Computed values

We ran hybrid DFT (HSE06) on Co$_7$Fe (space group P$\bar{6}$m2) and found that its calculated E$_{gap}$ is 0.00 eV.
When P at the O position ($\mathrm{P_{O}}$) (5-fold site) in palmierite-type V$_2$Ba$_3$O$_8$ (12.5% P doping) is calculated with hybrid DFT (HSE06), the calculated largest energy gap near the Fermi level is 1.435 eV, the calculated energy gap between occupied and unoccupied states is 1.158 eV, the net spin magnetization integrated over the cell is 1 Bohr magnetons and the largest single-site spin moment (m$_{max}$) is 0.436 Bohr magnetons. In experiments on undoped V2Ba3O8 (rhombohedral, R-3m), the optical gap is 4.0 eV (fundamental absorption boundary, optical absorption).
When O substituting for N (next to 6 V) in Ti2V2CN3 (space group R-3m) (1 in 12) is calculated with DFT-PBEsol, the mean density of states in a window of roughly ±0.4 eV centred on E$_F$ is 0.453 states/eV per atom.
We ran DFT (r2SCAN) on a (100)-oriented surface of Ni$_4$Co$_3$Mo (space group I4/mmm) (t$_{film}$ = 3.5 Å) and found that its mean distance to the closest neighbouring atom is 2.367 Å, its film thickness (nucleus to nucleus) is 1.815 Å and its minimum nearest-neighbour distance is 2.348 Å.
When MoTa$_3$C$_4$ (space group Pm$\bar{3}$m) is calculated with PBEsol+DMFT, the max. long-lived d moment (PM state) is 0.176 Bohr magnetons, the maximum equal-time d-shell moment is 1.745 Bohr magnetons and the quasi-particle mass in units of the bare band mass is 1.069.
We ran DFT (r2SCAN) on a (001)-oriented surface of GaTi$_2$ (space group Cmcm) (t$_{film}$ = 11.3 Å) and found that its electron work function is 4.33 eV.
We ran DFT (r2SCAN) on CuGeO$_3$ (space group C2/m) (remark: not the ground state) and found that its average electron effective mass is 1.92 m_e.
We ran DFT (r2SCAN) on SrCaSb2O2Se3 (space group Cm) and found that its volume is 23.1 A^3/atom.